A Cr_Al center in α-alumina (q = 0, S = 3/2, approximately C3 symmetry) was studied in DD-PBE0 on HSE06 geometries, where its net spin on all the Al atoms equals 0.02 electrons, its net spin on all the Cr atoms equals 2.83 electrons and its net spin on all the O atoms equals 0.14 electrons.